First-principles data

[r²SCAN] MoSi2-type AlAu2 (I4/mmm, No. 139), +3% biaxial strain in the (110) plane (remark: without LO-TO splitting): highest zone-center phonon = 243 cm⁻¹
[r²SCAN] Mn2Fe2HfZrSi4 (C222) (remark: without LO-TO splitting): highest zone-center phonon = 514 cm⁻¹